| crystal | space group | case | theory | remark | result |
|---|---|---|---|---|---|
| W3CoB3 | Cmcm | r2SCAN structure, axes a < b < c | r2SCAN with spin–orbit coupling | - | G/A (ballistic) across (001) 0.364 ×10¹⁵ S/m²; G/A (ballistic) across (100) 0.335 ×10¹⁵ S/m²; G/A (ballistic) across (010) 0.277 ×10¹⁵ S/m²; G/A (ballistic) across (110) 0.329 ×10¹⁵ S/m²; G/A (ballistic) across (101) 0.339 ×10¹⁵ S/m²; G/A (ballistic) across (011) 0.317 ×10¹⁵ S/m² |
| P21/c Hf₀.₅Zr₀.₅O₂ with 6.25% of the cations replaced by In and 6.25% by Ta | - | zero external stress, random alloy modelled by one Hf₁₄Zr₁₄In₂Ta₂O₆₄ SQS | r2SCAN | not checked against measurements | calculated band gap Eg (counting any defect levels) 4.02 eV |
| wurtzite aluminium nitride | - | N-on-Al antisite (NAl), charge -3, spin 1/2, about C1 symmetry, nucleus: N with 1 N at 1.34 Å and 2 Al at 1.79 to 1.97 Å, part of the defect and with the most spin | HSE06 | - | ¹⁴N principal hyperfine coupling constant (smallest in magnitude) -0.38 MHz; ¹⁴N A-tensor eigenvalue of intermediate magnitude -1.44 MHz; principal ¹⁴N hyperfine coupling constant of largest magnitude 69.8 MHz; core contribution to A_iso(¹⁴N) -22.9 MHz |
| missing O atom near the interface of amorphous Al₂O₃ with amorphous InGaZn₄O₇ | - | z = 0.1 Å into amorphous Al₂O₃, with z = 0 at interface 1 | r2SCAN | one site in one model; one charge is only metastable; the same calculation in HSE06 missed its lab check | (+1/0) charge transition level above the VBM of amorphous InGaZn₄O₇ 1.35 eV |
| interstitial oxygen in amorphous indium gallium zinc oxide (In:Ga:Zn = 1:3:2) | - | averaged over sites | r2SCAN | a learned potential made the glass; not checked against measurements, and a related check on crystals missed | (0/2-) transition level above the valence band 0.55 eV |
| ZnF adsorbed on Mo(110) | - | - | RPBE//rev-vdW-DF2 | the same calculation in rev-vdW-DF2 missed its lab check; some starts fell apart, so it may be short-lived | ΔEf (vs. Zn(s), HF(g), H₂(g)) -1.07 eV |
| reaction [Ga(OH)₃(H₂O)₂](aq) ⇌ [Ga(OH)₄]⁻(aq) + H₂O + H⁺(aq) | - | - | ωB97M-V/SMD//B3LYP-D4 with 12 explicit outer waters plus a DLPNO-CCSD(T) correction found without them | the same calculation in ωB97M-V/SMD missed its lab check; the method's mean absolute error on like measurements is 1.9 log units | acidity constant pK_a at 25 °C 5.3 |
| amorphous Ga-Zn-O with Ga:Zn = 1:5 | - | O atom (bonded to 1 Ga and 2 Zn; 3.60 Å from the defect) at interstitial H (charge +1; as a hydroxyl; nearest metals Zn at 2.4 Å, Zn at 2.4 Å, Zn at 2.6 Å, Zn at 2.8 Å and Zn at 2.8 Å) | HSE06 on r2SCAN geometries | such values missed their lab check; a learned potential made the glass; includes a lasting rearrangement of the glass | C_Q(¹⁷O) 4.35 MHz |
| RuO(cymene) adsorbed on Ru(0001) | - | cymene: p-cymene | RPBE//rev-vdW-DF2 | the same calculation in rev-vdW-DF2 missed its lab check | formation energy referenced to solid Ru and gas-phase CH₄, H₂O and H₂ 10.71 eV |
| a free-standing (100) film of 6 cation layers cut from antipolar orthorhombic (Pbca) ZrO2 | - | indexed on a 10.1 × 5.3 × 5.1 Å cell, with 2 × (O replaced by 2 F) on each face per 27 Å² cell | PBEsol on r2SCAN+rVV10 geometries | not checked against measurements | surface energy γ (mean of both faces, relative to the crystal and free HF and H2O at 0 K) -0.94 J/m2; relative energy (references: monoclinic P21/c bulk, free HF and free H₂O, 0 K) -221.5 meV per cation; energy of the parent bulk crystal relative to the bulk monoclinic (P21/c) phase 41.0 meV per cation; reaction energy relative to the bare film per O replaced by 2 F, consuming HF and releasing H₂O (negative if favorable) -2.229 eV; absolute vacuum-level difference between the two surfaces 0.00 eV |
| amorphous Si₃N₄ with 4.3 NH₂ and 4.3 NH per 100 Å² of surface | - | H2 adsorbed on a full inhibitor layer of benzenethiol (bound by PhSH + NH2* → C6H5S* + NH3; 3.4 per nm²), A = 1.16 nm² per cell | transition-state theory on HSE06-D3(BJ)//r2SCAN+rVV10 | r2SCAN+rVV10 missed its lab check on layers' densities and losses; one patch of a glass that a learned potential made; the slab has a lower form | base-10 logarithm of the rate constant for desorption of the intact molecule in s⁻¹ at 150 °C 12.8; base-10 logarithm of the rate constant for desorption of the intact molecule in s⁻¹ at 250 °C 12.8; base-10 logarithm of the rate constant for desorption of the intact molecule in s⁻¹ at 350 °C 12.7; base-10 logarithm of the rate constant for desorption of the intact molecule in s⁻¹ at 450 °C 12.7 |
| initially bare Si0.5Ge0.5(100), with buckled dimers (p(2×2)), after adsorbing 1.6 F per nm² | - | reaction 1/2 F2(g) → F(surface), surface area of 1.23 nm² per cell | RPBE//r2SCAN+rVV10 | r2SCAN+rVV10 missed its lab check on metals; one random arrangement of the alloy | cumulative average reaction energy up to this coverage, starting from zero -4.11 eV |
| interstitial O in amorphous In-Ga oxide (In:Ga = 3:1) | - | charge 0, as a peroxide ion, with O bonded to In at 2.13 Å, In at 2.32 Å, In at 2.38 Å, and O bonded to In at 2.14 Å, In at 2.15 Å | r2SCAN | a learned potential made the glass | distance between the two bonded oxygen atoms 1.493 Å; ω_max of the defect (harmonic, host fixed) 881 cm⁻¹; mean atoms-in-molecules (AIM) charge of that oxygen -0.71 e |
| 3R-stacked bilayer MoSe₂ (AbA BcB) | - | compressive normal stress of 2 GPa across the layers, letters run bottom to top, capital letters denote anions | LDA | not checked against measurements | valence-band maximum (VBM) vs. vacuum above the slab -5.160 eV; energy of the conduction band bottom with the top-side vacuum level set to zero -4.248 eV |
| wet-chemical oxidation by aqueous HO₂⁻ of the Ge-H bond in GeH(GeH₃)₂-H (cluster model for germanium) | - | no further explicit waters, etchant at 1 mol/L, one-step oxidation | B3LYP-D4/C-PCM | this method missed its lab check; B3LYP-D4 and ωB97M-V disagree, so the saddle may be misplaced; with so few waters the separated reactants lie too high, so the etchant seems too reactive; ωB97M-V's barriers for Ge and SiGe are far above those from measured etch rates | G(top) − G(bottom) at 25 °C for the two points that set the ωB97M-V barrier 79.5 kJ/mol |
| NiAl | Pm-3m | free-standing 0.61 nm thick (110) film, 3 atomic layers, with 8.6 H atoms/nm² adsorbed in an ordered layer on the top face | RPBE on rescaled r2SCAN geometries | - | electronic density of states D(EF) per atom of the conducting material 0.630 states/(eV atom) |
| Ga₂O₃ with an amorphous structure | - | O atom (bonded to 3 Ga; 3.73 Å from the defect) at interstitial H (charge +1; as a hydroxyl; nearest metals Ga at 2.3 Å, Ga at 2.4 Å, Ga at 2.4 Å, Ga at 2.8 Å and Ga at 3.0 Å) | r2SCAN | not checked against measurements; a learned potential made the glass; without the cell's charged background, about 0.2 eV higher per unit of positive charge; with the core hole its sign may differ | initial-state chemical shift of the O 1s binding energy from its mean in the defect-free film -0.40 eV; initial-state ΔBE(O 1s) vs. the same atom without the defect 0.12 eV |
| gas-phase dissociation HfCp2(OMe)2⁺ → HfCp(OMe)2⁺ + Cp | - | - | ωB97M-V//ωB97X-D3(BJ) | not checked against measurements | dissociation energy at 0 K 1.69 eV |
| asymmetric 54.0° grain boundary (-2 -11 8)/(-4 -1 2) (Σ63) in fluorite CoSi2 | - | - | r2SCAN | may depend on the cell's size | excess volume per unit area 0.17 Å; min. Si-Si interatomic distance, d_min 2.33 Å; shortest Si–Co interatomic distance 2.17 Å; min. Co-Co interatomic distance, d_min 2.41 Å |
| rutile TiO2 with 2 La for Ti and 1 O vacancy in 8 formula units | - | lowest arrangement found, (110) film clamped to the lattice of SnO2, space group P1 | HSE06 on r2SCAN+rVV10 geometries | not checked against measurements; the rutile cell is probably only metastable; the rutile cell is partly reconstructed; for one orientation of the dopants | calculated band gap Eg 4.48 eV |
| amorphous 1:1:2 indium-gallium-zinc oxide | - | In atom (bonded to 5 O and 1 H; to 5 O without the defect; 1.95 Å from the defect) at an O vacancy holding one H (charge +1; as H on metal; the missing O was bonded to 1 In and 2 Zn; nearest metals Zn at 1.8 Å, In at 2.0 Å, Zn at 2.8 Å, Zn at 2.9 Å and Zn at 3.0 Å) | r2SCAN | such values missed their lab check, which had only other elements; a learned potential made the glass | C_Q(¹¹⁵In) 252 MHz; EFG tensor asymmetry 0.27 |
| surface step cyclo[CH(SiI₃)CHCHCHCH]* → (Cp)* + SiI₃* on the Si-terminated C54-TiSi₂(111) surface | - | - | optB88-vdW//rev-vdW-DF2 | the same calculation in rev-vdW-DF2 missed its lab check; a lower path, on which other bonds change too, may exist | activation energy from the adsorbed reactant 0.85 eV; energy of the activated complex relative to the reactant in the gas phase -0.27 eV |
| monoclinic (P21/c) HfO2 with Co on 9.38% of the cation sites and compensating vacancies on 4.69% of the O sites | - | stress-free, one quasi-random Hf29Co3O61 cell | r2SCAN+rVV10 | - | Bader charge of Co (average) 1.37 e; Bader charge of Hf (average) 2.71 e; Bader charge of O (average) -1.36 e |
| fcc Rh Σ7 (321)[1̄11] symmetrical tilt boundary containing Cl | - | 0.81 nm² per solute atom | r2SCAN | not checked against measurements; the host has moments that may be an artifact | segregation energy to the free surface, referenced to a substitutional solute in bulk Rh, most favourable site on either fracture surface (negative favours segregation) -5.22 eV |